With HSE06+D3(BJ), we obtain for Hf2TiTe6 [P-31m] (remark: doubtful: it includes the strain energy of another functional's geometry) an excess enthalpy over a mechanical mixture of P-3m1 TiTe2 and P-3m1 HfTe2 of 12.29 meV/atom.